DFT results

[r2SCAN+rVV10] Cr2GaN [P6_3/mmc]: volume = 11.5 Å³ per atom
[DFT-r2SCAN] CrBeB [Pnma]: bulk modulus = 194 GPa
[DFT-r2SCAN] Mg2NiRu3Sn2 [Pn-3m]: volume = 15.2 Å³ per atom
[DFT-r2SCAN] Ni2VSn [I4/mmm]: energy of formation = -0.13 eV per atom
[r2SCAN+rVV10] TlInS2 [P-6m2]: density = 6.76 g/cm³, energy above competing phases = 159 meV/atom, cohesive energy = 3.34 eV/atom, states at Fermi level = 0.02 per eV per atom
[r2SCAN+U] CoTiF8 [Cm]: volume = 12.9 Å³ per atom
[DFT-r2SCAN] VNiB [P-62m]: net moment = 0.00 μB per atom
[r2SCAN+rVV10] SrIBr [P-62m]: density = 4.93 g/cm³, energy above competing phases = 15 meV/atom, cohesive energy = 3.80 eV/atom